Relaxed structures from a DFT study of As on Si's site next to As on Si's site in Si (Fd-3m)

They can include metastable forms and reference structures, such as a clean host or a free molecule. Learned potentials proposed many of the starting structures, and made any amorphous part.

A periodic cell (As2Si214), relaxed in HSE06:
216
Lattice="16.3327 0 0 0 0 16.3327 0 -16.3327 0" pbc="T T T"
Si 0.701 -15.632 0.626
Si 6.127 -15.651 0.68
Si 11.573 -15.643 0.658
Si 3.409 -12.924 0.678
Si 8.849 -12.934 0.683
Si 14.294 -12.926 0.677
Si 0.681 -10.205 0.68
Si 6.117 -10.216 0.682
Si 11.568 -10.21 0.681
Si 3.399 -7.484 0.683
Si 8.816 -7.517 0.688
Si 14.284 -7.49 0.687
Si 0.69 -4.76 0.658
Si 6.123 -4.765 0.681
Si 11.519 -4.814 0.67
Si 3.407 -2.038 0.677
Si 8.842 -2.049 0.687
As 13.672 -2.661 1.3
Si 4.766 -14.288 2.038
Si 10.211 -14.298 2.043
Si 15.665 -14.297 2.014
Si 2.044 -11.567 2.038
Si 7.486 -11.571 2.042
Si 12.93 -11.57 2.041
Si 10.204 -8.853 2.045
Si 4.761 -8.847 2.042
Si 15.652 -8.848 2.044
Si 2.035 -6.122 2.043
Si 7.48 -6.129 2.045
Si 12.929 -6.123 2.043
Si 4.763 -3.403 2.041
Si 10.21 -3.404 2.043
Si 2.036 -0.668 2.014
Si 7.485 -0.681 2.043
Si 15.707 -3.487 2.126
Si 12.846 -0.625 2.126
Si 8.844 -15.656 3.409
Si 3.397 -15.649 3.391
Si 14.314 -15.643 3.398
Si 0.684 -12.936 3.391
Si 6.124 -12.93 3.403
Si 11.57 -12.933 3.401
Si 3.403 -10.209 3.403
Si 8.846 -10.213 3.406
Si 14.29 -10.21 3.404
Si 0.676 -7.488 3.409
Si 6.12 -7.487 3.406
Si 11.57 -7.489 3.401
Si 3.399 -4.763 3.401
Si 8.843 -4.762 3.401
Si 0.69 -2.019 3.398
Si 6.123 -2.043 3.404
Si 14.301 -4.814 3.452
Si 11.519 -2.031 3.452
Si 2.041 -14.291 4.759
Si 7.483 -14.292 4.762
Si 12.928 -14.298 4.761
Si 4.764 -11.568 4.762
Si 10.206 -11.576 4.766
Si 15.651 -11.577 4.757
Si 12.926 -8.853 4.767
Si 2.041 -8.85 4.762
Si 7.485 -8.847 4.764
Si 15.648 -6.172 4.811
Si 4.757 -6.127 4.766
Si 10.209 -6.123 4.762
Si 2.035 -3.405 4.761
Si 7.479 -3.406 4.767
Si 12.929 -3.404 4.761
Si 4.756 -0.682 4.757
Si 10.161 -0.685 4.811
Si 15.648 -0.685 4.77
Si 0.681 -15.651 6.122
Si 6.121 -15.655 6.121
Si 11.562 -15.656 6.127
Si 3.403 -12.93 6.121
Si 8.845 -12.935 6.126
Si 14.288 -12.934 6.123
Si 0.678 -10.212 6.121
Si 6.125 -10.208 6.125
Si 11.565 -10.213 6.126
Si 3.397 -7.488 6.126
Si 8.848 -7.485 6.124
Si 0.676 -4.77 6.127
Si 6.12 -4.767 6.126
Si 11.57 -4.762 6.128
Si 3.399 -2.044 6.123
Si 14.284 -2.049 6.129
Si 14.284 -7.517 6.156
Si 8.816 -2.049 6.156
Si 4.766 -14.29 7.481
Si 10.21 -14.292 7.489
Si 15.652 -14.291 7.483
Si 2.043 -11.567 7.481
Si 7.487 -11.569 7.485
Si 12.929 -11.571 7.486
Si 15.652 -8.864 7.502
Si 4.764 -8.846 7.485
Si 10.207 -8.847 7.486
Si 2.041 -6.123 7.489
Si 7.485 -6.126 7.486
Si 12.926 -6.129 7.492
Si 4.761 -3.403 7.486
Si 10.204 -3.406 7.492
Si 15.652 -3.405 7.487
Si 2.042 -0.68 7.483
Si 7.469 -0.68 7.502
Si 12.928 -0.681 7.487
Si 3.406 -15.651 8.841
Si 14.291 -15.651 8.844
Si 0.682 -12.926 8.841
Si 6.127 -12.93 8.845
Si 11.568 -12.93 8.848
Si 3.403 -10.206 8.845
Si 8.847 -10.208 8.847
Si 6.125 -7.486 8.847
Si 3.403 -4.764 8.848
Si 14.29 -4.765 8.849
Si 0.681 -2.042 8.844
Si 11.568 -2.043 8.849
Si 8.85 -15.655 8.85
Si 14.289 -10.216 8.855
Si 0.678 -7.482 8.85
Si 11.565 -7.487 8.852
Si 8.846 -4.767 8.852
Si 6.117 -2.044 8.855
Si 2.049 -14.284 10.196
Si 7.491 -14.29 10.206
Si 12.933 -14.288 10.206
Si 4.767 -11.566 10.205
Si 10.209 -11.568 10.207
Si 15.655 -11.568 10.207
Si 2.043 -8.842 10.206
Si 7.487 -8.846 10.208
Si 12.929 -8.847 10.21
Si 4.764 -6.123 10.207
Si 10.206 -6.127 10.215
Si 15.651 -6.119 10.216
Si 2.044 -3.399 10.206
Si 7.486 -3.403 10.21
Si 12.93 -3.403 10.209
Si 4.764 -0.677 10.207
Si 10.214 -0.682 10.216
Si 15.655 -0.677 10.203
Si 6.131 -15.651 11.565
Si 0.69 -15.643 11.553
Si 11.581 -15.649 11.575
Si 3.407 -12.926 11.565
Si 8.85 -12.93 11.569
Si 14.293 -12.924 11.562
Si 0.682 -10.202 11.565
Si 6.127 -10.206 11.569
Si 11.568 -10.209 11.569
Si 3.403 -7.482 11.569
Si 8.845 -7.488 11.574
Si 14.288 -7.484 11.573
Si 0.684 -4.752 11.575
Si 6.124 -4.764 11.569
Si 11.57 -4.763 11.572
Si 3.409 -2.039 11.562
Si 8.849 -2.044 11.573
Si 14.294 -2.038 11.565
Si 4.775 -14.284 12.923
Si 10.213 -14.291 12.93
Si 15.673 -14.27 12.909
Si 2.049 -11.557 12.923
Si 7.491 -11.567 12.929
Si 12.933 -11.567 12.927
Si 4.766 -8.842 12.929
Si 10.21 -8.85 12.93
Si 15.652 -8.844 12.93
Si 2.041 -6.12 12.93
Si 7.483 -6.123 12.93
Si 12.928 -6.122 12.937
Si 4.766 -3.399 12.927
Si 10.211 -3.405 12.937
Si 15.665 -3.375 12.936
Si 2.063 -0.66 12.909
Si 7.488 -0.68 12.93
Si 12.958 -0.668 12.936
Si 8.85 -15.651 14.29
Si 3.419 -15.643 14.282
Si 14.346 -15.632 14.27
Si 0.69 -12.914 14.282
Si 6.131 -12.926 14.29
Si 11.581 -12.936 14.288
Si 3.406 -10.202 14.29
Si 8.85 -10.212 14.294
Si 14.291 -10.205 14.29
Si 0.681 -7.483 14.29
Si 6.121 -7.482 14.294
Si 11.562 -7.488 14.295
Si 3.397 -4.752 14.288
Si 8.844 -4.77 14.295
Si 14.314 -4.76 14.282
Si 0.701 -1.987 14.27
Si 6.127 -2.042 14.29
Si 11.573 -2.019 14.282
Si 2.063 -14.27 15.631
Si 12.958 -14.297 15.639
Si 4.764 -11.568 15.649
Si 15.655 -11.565 15.649
Si 12.846 -3.487 15.597
Si 2.036 -3.375 15.639
Si 4.768 -0.677 15.649
Si 7.488 -14.291 15.652
Si 10.214 -11.577 15.653
Si 7.469 -8.864 15.652
Si 2.042 -8.844 15.652
Si 12.928 -8.848 15.652
Si 10.161 -6.172 15.656
Si 4.756 -6.119 15.653
Si 15.648 -6.132 15.656
Si 7.485 -3.405 15.652
Si 10.201 -0.684 15.656
As 15.589 -0.744 15.716

A periodic cell (As2Si214, charge +1, net moment 1 μB), relaxed in HSE06:
216
Lattice="16.3327 0 0 0 0 16.3327 0 -16.3327 0" pbc="T T T"
Si 11.57 -15.653 0.68
Si 0.709 -15.613 0.719
Si 6.139 -15.643 0.69
Si 3.412 -12.916 0.69
Si 8.853 -12.927 0.683
Si 14.295 -12.929 0.682
Si 0.681 -10.206 0.682
Si 6.128 -10.202 0.683
Si 11.57 -10.208 0.68
Si 3.402 -7.485 0.68
Si 8.847 -7.485 0.68
Si 14.288 -7.482 0.676
Si 0.672 -4.755 0.682
Si 6.126 -4.76 0.682
Si 11.573 -4.767 0.676
Si 3.442 -2.013 0.719
Si 8.849 -2.041 0.682
Si 14.3 -2.05 0.682
Si 4.769 -14.286 2.046
Si 10.212 -14.289 2.043
Si 2.044 -11.561 2.047
Si 7.488 -11.567 2.042
Si 12.93 -11.569 2.04
Si 4.766 -8.843 2.043
Si 10.207 -8.848 2.039
Si 15.653 -8.843 2.038
Si 2.045 -6.12 2.038
Si 7.486 -6.124 2.04
Si 12.931 -6.124 2.04
Si 10.212 -3.402 2.038
Si 7.494 -0.678 2.047
Si 12.935 -0.677 2.038
Si 15.653 -14.271 2.062
Si 4.784 -3.402 2.062
Si 15.655 -3.4 2.053
Si 2.05 -0.672 2.063
Si 14.295 -15.651 3.404
Si 3.412 -15.643 3.416
Si 8.853 -15.649 3.406
Si 0.687 -12.918 3.415
Si 6.129 -12.926 3.406
Si 11.572 -12.929 3.403
Si 3.406 -10.202 3.406
Si 8.848 -10.207 3.403
Si 14.292 -10.207 3.399
Si 0.68 -7.482 3.399
Si 6.126 -7.483 3.403
Si 11.567 -7.488 3.399
Si 3.404 -4.76 3.404
Si 8.848 -4.763 3.399
Si 14.289 -4.766 3.404
Si 0.684 -2.038 3.411
Si 6.137 -2.036 3.415
Si 11.573 -2.042 3.399
Si 2.044 -14.285 4.772
Si 7.488 -14.29 4.766
Si 12.93 -14.292 4.763
Si 4.765 -11.567 4.766
Si 10.208 -11.57 4.763
Si 15.651 -11.566 4.767
Si 12.927 -8.85 4.758
Si 2.041 -8.843 4.763
Si 7.485 -8.847 4.763
Si 4.763 -6.124 4.763
Si 10.205 -6.128 4.758
Si 15.652 -6.126 4.762
Si 2.044 -3.403 4.766
Si 7.489 -3.404 4.767
Si 12.929 -3.403 4.762
Si 4.77 -0.678 4.772
Si 10.212 -0.681 4.763
Si 15.652 -0.678 4.766
Si 0.681 -15.651 6.126
Si 11.57 -15.652 6.125
Si 6.128 -15.649 6.13
Si 3.406 -12.927 6.13
Si 8.848 -12.93 6.126
Si 14.292 -12.934 6.125
Si 0.682 -10.211 6.122
Si 6.125 -10.207 6.126
Si 11.568 -10.21 6.122
Si 3.403 -7.485 6.125
Si 8.845 -7.487 6.122
Si 14.289 -7.492 6.117
Si 0.681 -4.766 6.122
Si 6.121 -4.763 6.125
Si 11.563 -4.766 6.117
Si 3.404 -2.041 6.126
Si 8.844 -2.04 6.122
Si 14.289 -2.041 6.122
Si 4.766 -14.289 7.49
Si 10.207 -14.294 7.485
Si 15.653 -14.295 7.489
Si 2.041 -11.569 7.489
Si 7.485 -11.57 7.485
Si 12.927 -11.575 7.482
Si 10.204 -8.851 7.482
Si 15.646 -8.859 7.473
Si 4.761 -8.848 7.485
Si 2.038 -6.126 7.484
Si 7.48 -6.128 7.482
Si 12.921 -6.134 7.472
Si 4.76 -3.402 7.489
Si 10.196 -3.408 7.473
Si 15.649 -3.406 7.477
Si 2.044 -0.679 7.484
Si 7.485 -0.681 7.489
Si 12.929 -0.684 7.484
Si 3.402 -15.653 8.848
Si 8.847 -15.652 8.848
Si 6.126 -12.929 8.849
Si 11.567 -12.934 8.845
Si 3.403 -10.208 8.848
Si 8.845 -10.21 8.846
Si 14.289 -10.216 8.841
Si 0.68 -7.506 8.826
Si 6.121 -7.487 8.845
Si 11.564 -7.491 8.842
Si 8.839 -4.766 8.841
Si 14.283 -4.772 8.825
Si 0.678 -2.044 8.836
Si 11.549 -2.042 8.826
Si 14.288 -15.657 8.85
Si 0.68 -12.934 8.851
Si 3.398 -4.767 8.851
Si 6.121 -2.042 8.851
Si 2.045 -14.295 10.213
Si 7.486 -14.292 10.208
Si 12.931 -14.292 10.208
Si 4.763 -11.569 10.208
Si 10.205 -11.575 10.205
Si 15.652 -11.57 10.206
Si 7.48 -8.85 10.205
Si 12.921 -8.861 10.199
Si 2.038 -8.848 10.206
Si 15.624 -6.164 10.169
Si 4.763 -6.124 10.208
Si 10.194 -6.134 10.199
Si 2.033 -3.394 10.207
Si 7.485 -3.403 10.206
Si 12.891 -3.431 10.169
Si 4.76 -0.677 10.213
Si 10.207 -0.684 10.206
Si 15.661 -0.69 10.207
Si 0.683 -4.836 11.496
Si 14.219 -2.039 11.496
Si 0.672 -15.651 11.578
Si 6.126 -15.65 11.572
Si 11.573 -15.657 11.565
Si 3.404 -12.929 11.572
Si 8.848 -12.934 11.569
Si 14.29 -12.928 11.567
Si 0.681 -10.211 11.567
Si 6.121 -10.207 11.569
Si 11.563 -10.216 11.567
Si 3.398 -7.482 11.565
Si 8.839 -7.492 11.567
Si 14.283 -7.507 11.56
Si 6.127 -4.765 11.567
Si 11.547 -4.772 11.56
Si 3.404 -2.05 11.578
Si 8.844 -2.041 11.567
As 15.553 -3.502 12.83
Si 4.784 -14.27 12.931
Si 10.212 -14.295 12.93
Si 15.655 -14.28 12.933
Si 2.044 -11.566 12.93
Si 7.489 -11.566 12.929
Si 12.929 -11.571 12.929
Si 10.196 -8.859 12.924
Si 15.649 -8.855 12.926
Si 4.76 -8.843 12.93
Si 12.891 -6.164 12.902
Si 2.033 -6.126 12.938
Si 7.484 -6.126 12.929
Si 4.775 -3.4 12.933
Si 10.2 -3.406 12.926
Si 7.489 -0.678 12.93
Si 12.929 -0.69 12.938
Si 2.114 -0.608 12.928
Si 8.849 -15.651 14.292
Si 14.3 -15.651 14.283
Si 3.442 -15.613 14.319
Si 0.684 -12.921 14.295
Si 6.137 -12.918 14.297
Si 11.573 -12.934 14.291
Si 3.404 -10.206 14.292
Si 8.844 -10.211 14.292
Si 14.289 -10.211 14.291
Si 0.678 -7.497 14.288
Si 6.121 -7.482 14.291
Si 11.549 -7.506 14.29
Si 3.404 -4.755 14.283
Si 8.844 -4.766 14.291
Si 14.219 -4.836 14.293
Si 6.133 -2.038 14.295
Si 11.558 -2.044 14.288
As 0.78 -1.942 14.391
Si 12.929 -8.848 15.649
Si 10.207 -6.126 15.649
Si 15.661 -6.126 15.643
Si 12.929 -3.394 15.643
Si 2.05 -14.269 15.661
Si 7.494 -14.285 15.654
Si 12.935 -14.295 15.656
Si 4.77 -11.561 15.654
Si 10.212 -11.569 15.652
Si 15.652 -11.566 15.654
Si 2.044 -8.848 15.654
Si 7.485 -8.843 15.652
Si 4.76 -6.12 15.656
Si 2.114 -3.405 15.725
Si 7.489 -3.403 15.654
Si 4.786 -0.672 15.661
Si 10.207 -0.679 15.654
Si 15.65 -0.608 15.725

A periodic cell (As2Si214, charge +2), relaxed in HSE06:
216
Lattice="16.3327 0 0 0 0 16.3327 0 -16.3327 0" pbc="T T T"
Si 0.706 -15.638 0.694
Si 6.132 -15.646 0.686
Si 11.564 -15.65 0.682
Si 3.409 -12.923 0.686
Si 8.847 -12.928 0.681
Si 14.291 -12.925 0.681
Si 0.681 -10.209 0.683
Si 6.127 -10.208 0.681
Si 11.567 -10.209 0.682
Si 3.405 -7.49 0.682
Si 8.846 -7.488 0.682
Si 14.282 -7.492 0.687
Si 0.665 -4.773 0.702
Si 6.13 -4.764 0.681
Si 11.563 -4.773 0.687
Si 14.282 -2.058 0.702
Si 3.417 -2.017 0.694
Si 8.846 -2.041 0.683
Si 4.767 -14.288 2.044
Si 10.206 -14.288 2.044
Si 15.644 -14.287 2.044
Si 2.043 -11.567 2.044
Si 7.487 -11.568 2.042
Si 12.928 -11.568 2.043
Si 4.767 -8.849 2.044
Si 10.207 -8.848 2.042
Si 15.654 -8.848 2.043
Si 2.052 -6.131 2.048
Si 7.487 -6.127 2.043
Si 12.929 -6.126 2.046
Si 4.767 -3.41 2.044
Si 10.206 -3.401 2.043
Si 7.488 -0.679 2.044
Si 12.924 -0.67 2.048
Si 15.652 -3.402 2.061
Si 2.043 -0.679 2.058
Si 8.847 -15.65 3.404
Si 14.291 -15.65 3.407
Si 3.409 -15.646 3.408
Si 0.684 -12.929 3.402
Si 6.127 -12.928 3.404
Si 11.568 -12.928 3.403
Si 3.405 -10.208 3.404
Si 8.847 -10.208 3.403
Si 14.29 -10.208 3.403
Si 0.679 -7.487 3.404
Si 6.126 -7.487 3.403
Si 11.567 -7.488 3.404
Si 3.404 -4.764 3.407
Si 8.847 -4.765 3.403
Si 14.286 -4.769 3.41
Si 0.682 -2.04 3.414
Si 6.126 -2.038 3.402
Si 11.568 -2.043 3.404
Si 2.043 -14.288 4.765
Si 7.487 -14.289 4.764
Si 12.928 -14.288 4.764
Si 4.766 -11.568 4.764
Si 10.207 -11.568 4.763
Si 15.652 -11.569 4.763
Si 2.044 -8.847 4.763
Si 7.487 -8.848 4.763
Si 12.929 -8.848 4.763
Si 4.766 -6.127 4.764
Si 10.206 -6.126 4.763
Si 15.653 -6.127 4.764
Si 2.045 -3.404 4.766
Si 7.486 -3.403 4.763
Si 12.927 -3.402 4.764
Si 4.767 -0.679 4.765
Si 10.208 -0.679 4.763
Si 15.651 -0.677 4.766
Si 6.127 -15.65 6.124
Si 0.681 -15.649 6.123
Si 11.567 -15.65 6.123
Si 3.405 -12.928 6.124
Si 8.847 -12.929 6.124
Si 14.29 -12.929 6.124
Si 0.682 -10.207 6.124
Si 6.126 -10.208 6.124
Si 11.568 -10.208 6.123
Si 3.405 -7.488 6.123
Si 8.847 -7.487 6.123
Si 14.291 -7.488 6.122
Si 0.682 -4.766 6.121
Si 6.126 -4.765 6.124
Si 11.567 -4.764 6.122
Si 3.406 -2.041 6.123
Si 8.847 -2.04 6.124
Si 14.288 -2.04 6.121
Si 4.767 -14.288 7.483
Si 10.207 -14.289 7.484
Si 15.654 -14.289 7.483
Si 2.044 -11.568 7.484
Si 7.487 -11.568 7.484
Si 12.929 -11.568 7.483
Si 4.766 -8.848 7.484
Si 10.206 -8.848 7.483
Si 15.65 -8.847 7.485
Si 2.043 -6.126 7.481
Si 7.486 -6.126 7.483
Si 12.924 -6.13 7.479
Si 4.766 -3.4 7.483
Si 10.208 -3.405 7.485
Si 15.651 -3.404 7.474
Si 2.047 -0.675 7.477
Si 7.486 -0.679 7.484
Si 12.929 -0.68 7.481
Si 3.405 -15.65 8.841
Si 8.846 -15.65 8.844
Si 14.282 -15.645 8.84
Si 0.679 -12.928 8.844
Si 6.126 -12.928 8.845
Si 11.566 -12.927 8.843
Si 3.405 -10.209 8.844
Si 8.847 -10.208 8.845
Si 14.291 -10.209 8.843
Si 0.689 -7.489 8.843
Si 6.128 -7.488 8.843
Si 11.567 -7.488 8.844
Si 3.41 -4.773 8.84
Si 8.846 -4.764 8.843
Si 14.29 -4.764 8.83
Si 0.681 -2.041 8.826
Si 6.127 -2.043 8.844
Si 11.566 -2.033 8.843
Si 2.052 -14.284 10.201
Si 7.487 -14.288 10.205
Si 12.928 -14.286 10.205
Si 4.767 -11.567 10.205
Si 10.206 -11.568 10.206
Si 15.653 -11.567 10.204
Si 2.043 -8.851 10.206
Si 12.924 -8.853 10.201
Si 7.486 -8.848 10.206
Si 4.769 -6.126 10.205
Si 10.202 -6.13 10.201
Si 15.628 -6.138 10.194
Si 2.052 -3.386 10.186
Si 7.488 -3.402 10.204
Si 12.917 -3.427 10.193
Si 4.771 -0.67 10.201
Si 10.204 -0.68 10.206
Si 15.669 -0.67 10.185
Si 0.737 -4.816 11.516
Si 14.239 -1.985 11.516
Si 6.13 -15.65 11.568
Si 0.665 -15.63 11.559
Si 11.563 -15.645 11.559
Si 3.405 -12.925 11.568
Si 8.847 -12.929 11.567
Si 14.286 -12.922 11.563
Si 0.682 -10.211 11.565
Si 6.126 -10.208 11.567
Si 11.567 -10.209 11.568
Si 3.41 -7.492 11.559
Si 8.846 -7.488 11.568
Si 14.29 -7.502 11.567
Si 6.133 -4.769 11.563
Si 11.553 -4.764 11.567
Si 3.425 -2.057 11.559
Si 8.844 -2.04 11.565
Si 4.768 -14.287 12.921
Si 10.206 -14.289 12.931
Si 15.652 -14.27 12.929
Si 2.045 -11.565 12.928
Si 7.486 -11.569 12.928
Si 12.927 -11.567 12.929
Si 15.651 -8.858 12.928
Si 4.766 -8.848 12.931
Si 10.208 -8.847 12.927
Si 2.052 -6.146 12.946
Si 7.488 -6.127 12.929
Si 12.916 -6.138 12.905
Si 4.784 -3.402 12.929
Si 10.197 -3.404 12.928
As 15.615 -3.439 12.893
Si 7.49 -0.677 12.928
Si 12.909 -0.67 12.946
Si 2.095 -0.628 12.874
Si 3.417 -15.638 14.315
Si 8.846 -15.649 14.291
Si 14.282 -15.63 14.274
Si 0.682 -12.918 14.292
Si 6.126 -12.929 14.293
Si 11.568 -12.928 14.289
Si 3.406 -10.209 14.291
Si 8.847 -10.208 14.291
Si 14.288 -10.211 14.292
Si 0.681 -7.506 14.291
Si 6.127 -7.487 14.289
Si 11.566 -7.489 14.299
Si 3.425 -4.773 14.274
Si 8.844 -4.766 14.292
Si 14.239 -4.816 14.346
As 0.718 -2.004 14.327
Si 6.137 -2.04 14.292
Si 11.549 -2.041 14.291
Si 2.043 -14.274 15.653
Si 7.488 -14.288 15.652
Si 12.924 -14.284 15.661
Si 4.767 -11.567 15.652
Si 10.208 -11.568 15.653
Si 15.651 -11.565 15.655
Si 2.047 -8.854 15.657
Si 12.929 -8.851 15.652
Si 7.486 -8.847 15.653
Si 4.771 -6.131 15.661
Si 10.204 -6.126 15.652
Si 15.669 -6.146 15.661
Si 2.094 -3.458 15.704
Si 7.49 -3.404 15.655
Si 12.909 -3.386 15.661
Si 4.781 -0.679 15.653
Si 10.201 -0.675 15.657
Si 15.597 -0.628 15.704

A periodic cell (As2Si214, charge +1, net moment 1 μB), relaxed in HSE06:
216
Lattice="16.3327 0 0 0 0 16.3327 0 -16.3327 0" pbc="T T T"
Si 6.124 -15.653 0.684
Si 11.564 -15.665 0.675
Si 0.75 -15.583 0.686
Si 3.42 -12.913 0.683
Si 8.847 -12.937 0.683
Si 14.291 -12.922 0.681
Si 0.679 -10.209 0.684
Si 6.124 -10.208 0.685
Si 11.564 -10.213 0.684
Si 3.395 -7.485 0.683
Si 8.831 -7.502 0.69
Si 14.284 -7.498 0.687
Si 0.668 -4.768 0.675
Si 6.12 -4.769 0.684
Si 11.526 -4.806 0.712
Si 3.41 -2.042 0.681
Si 8.835 -2.049 0.687
As 14.188 -2.145 0.784
Si 4.762 -14.293 2.041
Si 10.208 -14.299 2.048
Si 15.64 -14.294 2.036
Si 2.04 -11.571 2.041
Si 7.483 -11.576 2.044
Si 12.925 -11.571 2.046
Si 10.199 -8.858 2.047
Si 15.649 -8.853 2.047
Si 4.757 -8.85 2.044
Si 2.033 -6.124 2.048
Si 7.474 -6.134 2.047
Si 4.762 -3.408 2.046
Si 2.039 -0.692 2.036
Si 7.479 -0.684 2.047
Si 12.918 -6.15 2.053
Si 15.651 -3.479 2.117
Si 10.183 -3.415 2.053
Si 12.854 -0.682 2.117
Si 3.395 -15.652 3.401
Si 8.842 -15.659 3.407
Si 14.296 -15.665 3.407
Si 0.681 -12.937 3.401
Si 6.121 -12.935 3.406
Si 11.566 -12.935 3.405
Si 3.398 -10.212 3.406
Si 8.84 -10.217 3.409
Si 14.287 -10.213 3.407
Si 0.674 -7.491 3.407
Si 6.116 -7.493 3.409
Si 11.556 -7.503 3.415
Si 3.398 -4.767 3.405
Si 8.829 -4.777 3.415
Si 14.26 -4.806 3.445
Si 11.526 -2.073 3.445
Si 0.668 -2.037 3.407
Si 6.12 -2.046 3.407
Si 2.038 -14.295 4.766
Si 7.482 -14.295 4.766
Si 12.923 -14.299 4.763
Si 4.761 -11.572 4.764
Si 10.203 -11.576 4.769
Si 15.648 -11.576 4.763
Si 2.038 -8.85 4.766
Si 7.48 -8.853 4.768
Si 12.924 -8.858 4.773
Si 4.756 -6.13 4.769
Si 10.2 -6.133 4.772
Si 15.648 -6.149 4.787
Si 2.033 -3.41 4.763
Si 7.474 -3.408 4.773
Si 12.918 -3.415 4.789
Si 4.756 -0.684 4.763
Si 10.184 -0.685 4.787
Si 15.646 -0.687 4.778
Si 0.679 -15.654 6.129
Si 6.121 -15.656 6.124
Si 11.564 -15.659 6.129
Si 3.401 -12.932 6.124
Si 8.843 -12.936 6.129
Si 14.288 -12.937 6.124
Si 0.676 -10.212 6.124
Si 6.12 -10.212 6.128
Si 11.563 -10.217 6.131
Si 3.397 -7.49 6.129
Si 8.84 -7.493 6.132
Si 14.282 -7.502 6.14
Si 0.674 -4.769 6.129
Si 6.116 -4.77 6.131
Si 11.556 -4.777 6.142
Si 8.831 -2.051 6.14
Si 3.395 -2.045 6.124
Si 14.284 -2.049 6.136
Si 4.764 -14.292 7.483
Si 10.206 -14.295 7.489
Si 15.649 -14.293 7.487
Si 2.041 -11.569 7.483
Si 7.483 -11.572 7.488
Si 12.927 -11.576 7.488
Si 10.204 -8.853 7.491
Si 15.65 -8.854 7.492
Si 4.761 -8.849 7.488
Si 2.038 -6.127 7.489
Si 7.48 -6.129 7.491
Si 12.924 -6.134 7.497
Si 4.757 -3.406 7.488
Si 10.199 -3.408 7.497
Si 15.649 -3.408 7.492
Si 2.04 -0.683 7.487
Si 7.479 -0.683 7.492
Si 12.924 -0.684 7.492
Si 3.405 -15.653 8.842
Si 14.288 -15.653 8.847
Si 0.679 -12.928 8.842
Si 6.124 -12.933 8.848
Si 3.4 -10.209 8.848
Si 14.286 -10.208 8.847
Si 0.679 -2.045 8.847
Si 6.124 -2.046 8.847
Si 8.847 -15.656 8.851
Si 11.566 -12.935 8.85
Si 8.843 -10.212 8.851
Si 0.676 -7.486 8.851
Si 6.12 -7.49 8.851
Si 11.563 -7.493 8.856
Si 3.398 -4.767 8.85
Si 8.84 -4.77 8.856
Si 14.287 -4.769 8.852
Si 11.564 -2.046 8.852
Si 2.048 -14.285 10.197
Si 7.488 -14.292 10.208
Si 12.93 -14.293 10.21
Si 4.764 -11.569 10.207
Si 10.207 -11.572 10.21
Si 15.655 -11.56 10.199
Si 2.041 -8.845 10.208
Si 7.483 -8.849 10.211
Si 12.927 -8.85 10.215
Si 4.761 -6.126 10.21
Si 10.203 -6.13 10.215
Si 15.648 -6.124 10.215
Si 2.04 -3.403 10.21
Si 7.483 -3.406 10.215
Si 12.925 -3.408 10.21
Si 4.773 -0.678 10.199
Si 10.208 -0.684 10.215
Si 15.652 -0.68 10.203
Si 6.129 -15.653 11.566
Si 11.57 -15.652 11.576
Si 0.686 -15.647 11.55
Si 3.404 -12.929 11.567
Si 8.847 -12.932 11.57
Si 14.289 -12.913 11.552
Si 0.679 -10.203 11.566
Si 6.124 -10.209 11.571
Si 11.566 -10.212 11.573
Si 3.401 -7.485 11.57
Si 8.843 -7.49 11.575
Si 14.288 -7.485 11.576
Si 0.681 -4.762 11.576
Si 6.121 -4.767 11.573
Si 11.566 -4.767 11.573
Si 3.42 -2.044 11.552
Si 8.847 -2.045 11.576
Si 14.291 -2.042 11.561
Si 4.774 -14.285 12.924
Si 10.206 -14.295 12.934
Si 15.677 -14.256 12.894
Si 2.048 -11.559 12.924
Si 7.488 -11.569 12.93
Si 12.93 -11.571 12.932
Si 10.206 -8.85 12.933
Si 4.764 -8.845 12.93
Si 15.649 -8.849 12.932
Si 2.038 -6.127 12.934
Si 7.482 -6.127 12.933
Si 12.923 -6.124 12.938
Si 4.762 -3.403 12.932
Si 10.208 -3.41 12.938
Si 15.64 -3.397 12.932
Si 2.077 -0.656 12.894
Si 7.484 -0.683 12.932
Si 12.936 -0.692 12.932
Si 14.286 -15.583 14.222
Si 0.75 -2.047 14.222
Si 8.842 -15.654 14.292
Si 3.421 -15.647 14.286
Si 0.686 -12.912 14.286
Si 6.129 -12.928 14.292
Si 11.57 -12.937 14.291
Si 3.405 -10.203 14.292
Si 8.847 -10.212 14.295
Si 14.288 -10.209 14.292
Si 0.679 -7.491 14.292
Si 6.121 -7.486 14.295
Si 11.564 -7.491 14.298
Si 3.395 -4.762 14.291
Si 8.842 -4.769 14.298
Si 14.296 -4.768 14.303
Si 6.124 -2.045 14.292
Si 11.564 -2.037 14.303
Si 2.077 -14.256 15.627
Si 4.773 -11.56 15.649
As 15.748 -0.585 15.556
Si 7.484 -14.293 15.655
Si 12.936 -14.294 15.664
Si 10.208 -11.576 15.656
Si 15.652 -11.564 15.652
Si 7.479 -8.854 15.654
Si 12.924 -8.853 15.655
Si 2.04 -8.849 15.655
Si 4.756 -6.124 15.656
Si 10.184 -6.149 15.656
Si 15.646 -6.14 15.658
Si 12.854 -3.479 15.653
Si 2.039 -3.397 15.664
Si 7.479 -3.408 15.655
Si 4.769 -0.68 15.652
Si 10.193 -0.687 15.658
